r²SCAN+rVV10 predicts that the reaction In(Me2amd)2* + H(Me2amd)(g) → In(Me2amd)3* + H* (on O) (Me2amd = N,N'-dimethylacetamidinate) at a top In atom (originally bonded to 5 O) on clean In₂O₃(111) slab with the bixbyite structure (simulation cell with a 1.78 nm² cross-section parallel to the surface) (remark: not checked against measurements; a state may be metastable) has a reaction energy of the ligand's uptake of -1.34 eV.
r²SCAN+rVV10 gives the reaction Al(C2H5)* + F* + Zn(C2H5)2(g) → Al(C2H5)2* + ZnF(C2H5)(g) at a top Al atom (originally bonded to 3 O and 3 F) on fluorinated α-Al₂O₃(0001) with 15.3×10¹⁴ F/cm² (simulation cell with a 1.37 nm² cross-section parallel to the surface) (remark: not checked against measurements) a reaction energy of the ligand's uptake of 2.26 eV.
RPBE//r²SCAN+rVV10 predicts that the reaction Hf(NMe3)* + NMe3(g) → Hf(NMe3)2* at a top Hf atom (originally bonded to 4 O and 3 Cl) on m-HfO₂(1̄11) chlorinated to 9.2 Cl per nm² (simulation cell with a 1.31 nm² cross-section parallel to the surface) (remark: not checked against measurements; a state may be metastable; includes the strain of a crowded layer; may include a rearrangement of the surface) has a reaction energy of the ligand's uptake of 0.14 eV.
rev-vdW-DF2//r²SCAN+rVV10 predicts that the reaction Zr(OCH3)2* + F* + Si(CH3)3(OCH3)(g) → Zr(OCH3)3* + SiF(CH3)3(g) at a top Zr atom (originally bonded to already come out onto the surface, 6.4 Å from its site, and has 6 F) on fluorinated (1̄11) surface of monoclinic ZrO₂ with 18.0 F atoms per nm² (with surface reconstruction, 1.33 nm² surface cell) (remark: not checked against measurements; includes a rearrangement of the surface; the surface has many rebuilt forms, and lower ones may exist; the surface is metastable, as it has a lower form) has a reaction energy of the ligand's uptake of -0.29 eV.